Computed values

At the the RPA on the bulk modulus (on r²SCAN's orbitals) level, Sc5AsSe4 (space group Immm) shows a B_0 (RPA) of 87.6 GPa.
At the the RPA on the bulk modulus (on PBEsol's orbitals) level, Na4BaSb2 (space group R-3m) shows a B_0 (RPA) of 25.5 GPa.
According to the RPA on the bulk modulus (on r²SCAN's orbitals), MgInGaO4 (space group Imma) has a B_0 (RPA) of 176.6 GPa.
According to the RPA on the bulk modulus (on r²SCAN's orbitals), YIn2Sn (space group P4/mmm) has a B_0 (RPA) of 65.1 GPa.
According to the RPA on the bulk modulus (on r²SCAN's orbitals), chalcopyrite BeSnP2 has a B_0 (RPA) of 83.7 GPa.
At the the RPA on the bulk modulus (on r²SCAN's orbitals) level, In3Sn (space group C2/m) shows a B_0 (RPA) of 45.3 GPa.
According to the RPA on the bulk modulus (on r²SCAN's orbitals), Hf4IrAg (space group P4/mmm) has a B_0 (RPA) of 146 GPa.
At the the RPA on the bulk modulus (on r²SCAN's orbitals) level, CeHfNi2 (space group Amm2) shows a B_0 (RPA) of 118.4 GPa.